First-principles data

H/Al0.25Ga0.75N(0001), with the reaction site excluded from the H coverage, reaction NH3(g) + CH3* → NH2* + CH4(g) (exchange with a surface group; the molecule's H atom bonds to the surface group's C atom, and the rest of the molecule stays on the surface) at a surface Ga atom, 0.75 ML H coverage, H on an adjacent Ga, 1.04 nm² surface cell
functional: r2SCAN+rVV10
remark: one random arrangement of the alloy
d(H–C) at the TS (bond formed): 1.26 Å
TS bond length of the N–H bond that is cleaved: 1.57 Å
TS bond length of the Ga–C bond that is cleaved: 2.24 Å
minimum possible magnitude of the imaginary frequency at the saddle point: 764 1/cm

monoclinic O2Zr, O–O complex (O_i–O_i), charge +1, spin 1/2, about C1 symmetry, nucleus: O with 3 Zr at 2.07 to 2.15 Å and 1 O at 2.24 Å, 2.24 Å from the atom with the most spin
functional: DFT-HSE06
¹⁷O HFC principal value A_ii (lowest in magnitude): -1.67 MHz
oxygen-17 hyperfine interaction tensor eigenvalue with the middle absolute value: -1.93 MHz
principal component of A(¹⁷O) with the largest absolute value: -80.3 MHz
core-polarization contribution to the ¹⁷O isotropic hyperfine coupling constant: 22.4 MHz

amorphous oxide with a metal composition of In:Ga:Zn = 3:2:1, O atom (bonded to 2 In and 1 Ga at 1.96 to 2.09 Å), quenched, defect-free, sample ID 1
functional: LAK on r2SCAN geometries
remark: such values missed their lab check; a learned potential made the glass
¹⁷O quadrupolar coupling constant C_Q: 4.53 MHz

gas-phase ion-pair formation e⁻ + Ta(NtBu)(NEtMe)3 → Ta(NEtMe)3⁺ + NtBu⁻ + e⁻
functional: PBE0-D3(BJ)//ωB97X-D3(BJ)
remark: not checked against measurements
E_th (thermochemical, 0 K): 10.61 eV

an O vacancy holding one H in amorphous InGaZnO4 of low density (5.24 g/cm³)
functional: DD-PBE0
remark: a learned potential made the glass; not checked against measurements
site-to-site standard deviation of the H incorporation energy into the vacancy from H2 gas, per H, q = 0 (empty) and q = +1 (filled), E_F at the CBM: 0.41 eV
site-to-site standard deviation of the H incorporation energy into the vacancy from H2 gas, per H, q = +2 (empty) and q = +1 (filled), E_F at the CBM: 0.49 eV

amorphous oxide with a metal composition of In:Ga:Zn = 1:4:1, Ga atom (with a share of the trapped electrons; neighbours O at 1.86, 1.91 and 1.97 Å; nearest metal Ga at 2.44 Å; 1.61 Å from the defect) at an O vacancy holding one H (charge -1; as H on metal; the missing O was bonded to 3 Ga; nearest metals Ga at 1.5 Å, Ga at 1.6 Å, Ga at 2.1 Å, Ga at 2.7 Å and Ga at 3.4 Å)
functional: HSE06 on r2SCAN geometries
remark: such values missed their lab check; a learned potential made the glass; metals trap two of the electrons, and in HSE06 such forms are almost never as stable as charge +1
⁷¹Ga quadrupole coupling constant (C_Q): -28.6 MHz
quadrupole asymmetry parameter η: 0.76

H-covered diamond(111), reaction H(g) + H* → H2(g) (abstraction by a radical) at a surface C atom, cell cross-section 0.88 nm² parallel to the surface
functional: HSE06-D3(BJ)//r2SCAN+rVV10 with a CCSD(T) cluster correction
remark: r2SCAN+rVV10 missed its lab check on barriers
forward reaction barrier from the adsorbed state: 0.25 eV
ΔE_TS with reactants at infinite separation as reference: 0.31 eV
E_a,rev (from adsorbed products): 0.44 eV
effective energy barrier including the desorption step (largest climb from any state to any later state): 0.31 eV

Si(111) covered by 1 ML H (one per top Si atom), etch step (*Si)3SiH + H2O(g) → (*Si)3Si(OH) + H2(g) (H2O replacing H), simulation cell with a 1.15 nm² cross-section parallel to the surface
functional: HSE06-D3(BJ)//r2SCAN+rVV10
remark: not checked against measurements
pre-reaction adsorption energy, negative for a bound state: -0.12 eV
net reaction energy including product desorption, relative to the separated reactants: -0.46 eV
ΔE from separated reactants to adsorbed products, prior to desorption: -0.52 eV
energy to desorb the gaseous product: 0.06 eV

gaseous LaCl3(AsH3)⁻, doublet, anion of: (arsine)trichlorolanthanum
functional: ωB97X-D3(BJ)
net atomic charge of lanthanum in the Hirshfeld scheme: 0.25 e
min. signed Hirshfeld charge on one Cl atom: -0.43 e
Hirshfeld charge of the most positive chlorine atom: -0.41 e
Hirshfeld charge on the arsine ligand: 0.00 e
Hirshfeld spin population on the La atom: 0.80
unpaired spin population on each chlorine from Hirshfeld analysis: 0.01

gas-phase dissociative ionization e⁻ + tBuCHO → tBu⁺ + HCO + 2 e⁻, parent molecule: 2,2-dimethylpropanal
functional: r2SCAN-D4//ωB97X-D3(BJ)
E_th (thermochemical, 0 K): 9.85 eV

clean (100)-oriented TiN surface, reaction Zr(NMe2)4 → C8H23N4Zr* + H* (by C-H scission, on the surface's metal atoms; Zr(NMe2)4 = tetrakis(dimethylamido)zirconium) at a full inhibitor layer of acetic acid (bound by AcOH → C2H3O2* + ½ H2; 5.6 per nm²), supercell area 1.78 nm², p_gas = 10 Pa
functional: transition-state theory on rev-vdW-DF2//r2SCAN+rVV10
remark: not checked against measurements; from a constrained structure, not a true saddle; its electronic state is in doubt; the final products' energy is unknown; with estimated vibrations
log10(r_net / s⁻¹) per site at 150 °C, competing reactions neglected: -39.6
log10(r_net / s⁻¹) per site at 250 °C, competing reactions neglected: -33.5
log10(r_net / s⁻¹) per site at 350 °C, competing reactions neglected: -29.4

CCCHCHCHCC adsorbed on Ru(10-15)
functional: RPBE//rev-vdW-DF2
remark: the same calculation in rev-vdW-DF2 missed its lab check
energy of formation from CH4(g) and H2(g): 8.84 eV

aqueous [TiO(NH3)(H2O)4]²⁺, octahedral, singlet
functional: ωB97M-V/SMD//B3LYP-D4 with no outer waters
highest occupied orbital eigenvalue ε_H: -12.166 eV
ε_LUMO (orbital may be diffuse): -0.048 eV
ΔG_solv (implicit solvent): -948.2 kJ/mol
dipole moment μ about the centre of mass: 9.86 D

gaseous Mg(OEt)⁻, anion of: ethoxomagnesium
functional: ωB97M-V//ωB97X-D3(BJ)
spin multiplicity of the lowest electronic state: 1

GaN(10-10) (clean surface), C atom (in C4H12NSi; bonded to 3 H and N; one of 2 alike) of reacted SiMe3(NMe2) (split into C4H12NSi (on Ga and N) and CH3 (on Ga)), areal coverage of 1.01 per square nanometer
functional: HSE06 ΔSCF on r2SCAN+rVV10 geometries
remark: not checked against measurements; other products may be lower
ΔBE(C 1s) vs. C bonded to 3 H and 1 N in Me3SiNMe2(g): 0.10 eV

Pca2₁ Hf0.5Zr0.5O2 with 3.12% Mg on cation sites, compensated by vacancies on 1.56% of O sites, (111) film, ε_xx = ε_yy = 0%, single SQS cell (Zr16Hf15MgO63)
functional: r2SCAN+rVV10
effective coordination of O atoms: 3.4
mean interatomic distance from O to its bonded neighbors: 2.135 Å

Zr(NMe2)4 adsorbed on bare Mo(110), associative (non-dissociative) adsorption at 0.89 nm⁻²
functional: r2SCAN+rVV10
Bader net charge on the adsorbed molecule or its fragments: -0.46 e
ΔΦ: -1.70 eV

Pt2Si (I4/mmm), 0.2 at.% Si-rich
functional: r2SCAN + transition-state theory with r2SCAN vibrations
remark: this method missed its lab check on diffusion in compounds; a lower path may exist
E_a(D_f.u., ∥ c, 300 °C) for net transport of whole formula units, non-tracer: 2.07 eV
log10 of the mass-transport (not tracer) diffusion coefficient of whole formula units in cm²/s at 100 °C along the c axis: -30.7
log10 of the mass-transport (not tracer) diffusion coefficient of whole formula units in cm²/s at 300 °C along the c axis: -20.9
log10 of the mass-transport (not tracer) diffusion coefficient of whole formula units in cm²/s at 400 °C along the c axis: -18.1
D_0,c(formula unit), net transport, not tracer: 0.002 cm²/s
activation volume of the effective mass-transport diffusion coefficient of complete formula units, non-tracer, ∥ c: 0.76 atomic volumes

wurtzite CdS, interstitial Si atom (Si_i)
functional: r2SCAN+rVV10
remark: the guest may have taken a host atom's site
Bader charge of the Si atom in charge state +4: 2.67 e

wurtzite AlN alloyed with Y at 50% of the cation sites, stress-free, single Al24Y24N48 special quasirandom structure, lowest-barrier path found without constraints for polarization reversal in 48 formula units
functional: r2SCAN+rVV10
transition-state cell volume normalized per cation site: 27.67 Å^3
c/a at the transition state: 1.441
computed electronic band gap (at the transition state): 2.43 eV

AlN(10-10), with one NH2 on each top Al and one H on each top N, after adsorbing 4.3 HF per nm², simulation cell with a 0.93 nm² cross-section parallel to the surface
functional: r2SCAN+rVV10
mean Bader charge before the modification, lifted surface N bonded to 1 H of the added atoms: -1.55 e
average Bader charge after modification on lifted surface N bonded to 1 added H: -1.12 e

freestanding (101)-oriented rutile SnO2 (P42/mnm) film 6 cation layers thick, nothing adsorbed on either face
functional: PBEsol on r2SCAN+rVV10 geometries
remark: not checked against measurements
specific surface energy (mean of both faces): 1.56 J m-2
E − E_bulk(rutile, P42/mnm): 440.2 meV per cation
abs. face-to-face vacuum-level offset: 0.00 eV

monoclinic Ga2O3, interstitial Cr atom (Cr_i)
functional: DFT-HSE06
Cr–O nearest-neighbour bond length for charge +4: 1.77 Å
Cr–O nearest-neighbour bond length for charge +3: 1.89 Å
Cr–O nearest-neighbour bond length for charge +2: 1.89 Å
Cr–O nearest-neighbour bond length for charge +1: 1.90 Å
Cr–O nearest-neighbour bond length for charge 0: 1.96 Å

amorphous Al2O3 with 7.2 OH per 100 Å² of surface, reaction Mo(CO)6 → Mo(CO)5* + CO at a full inhibitor layer of aniline (bound by aniline + OH* → C6H6N* + H2O; 4.5 per nm²), supercell area 1.11 nm², p_gas = 10 Pa
functional: transition-state theory on HSE06-D3(BJ)//r2SCAN+rVV10
remark: not checked against measurements; from a constrained structure, not a true saddle; one patch of a glass that a learned potential made; the slab has a lower form; with estimated vibrations
common logarithm of the forward reaction rate coefficient (per second, from the adsorbed state) at 250 °C: -64.3